Calculated properties

## freestanding (011)-oriented ZrO2 thin film 8 cation layers thick, cut from the ferroelectric orthorhombic Pca2_1 phase, polar axis along c, 1 H2O adsorbed on each surface per 38 Å² cell
LDA on r2SCAN+rVV10 geometries results
remark: the same calculation in r2SCAN+rVV10 missed its lab check; includes the effect of the field from its faces' net charge; it may have no barrier to the lower form; rough, as the bare film leaves this phase; only metastable
energy change from the bare film (per H2O taken up, negative if favorable): -1.205 eV

## freestanding (011)-oriented HfO2 thin film 8 cation layers thick, cut from the ferroelectric orthorhombic Pca2_1 phase, polar c direction, ε∥ = +3% (biaxial), each 39 Å² cell carrying 1 extra OH⁻ on its positive surface and 1 extra H⁺ on its negative surface
one-shot HSE06 on r2SCAN+rVV10 orbitals and geometries results
remark: not checked against measurements; rough, as the bare film leaves this phase
energy change from the bare film (per pair of charges put on the faces, taking up H2O, negative if favorable): -0.818 eV